Within rev-vdW-DF2, Sn3S2Te4 in P3m1 (uniaxially strained by +4.5% along [11-20]) is found to have an electronic DOS in a window of about ±0.2 eV centered on the Fermi energy of 0.505 states/eV per atom and a uniaxial stress σ (positive in tension) of 0.228 GPa.
Within DFT-PBEsol, fcc Ru (biaxially strained by +0.5% in the (111) plane) is found to have an electronic DOS in a window of about ±0.2 eV centered on the Fermi energy of 1.062 states/eV per atom, a Fermi-surface average of vF of 6.863 10⁵ m/s, an energy relative to the unstrained structure of 1.373 meV atom⁻¹ and a mean in-plane stress σ∥ (positive = tensile) of 3.673 GPa.